Simulation summary

Ti2AlN (P63/mmc), Na migration by the vacancy mechanism, on Al's site, paired with a vacancy of Al by r²SCAN → μ(Na) in the lowest-energy state 0.01 μB, ΔV_rel (ground state) 7.9 Å3, nearest sodium-titanium separation in the lowest-energy state 2.83 Å, nearest sodium-aluminum separation in the lowest-energy state 2.95 Å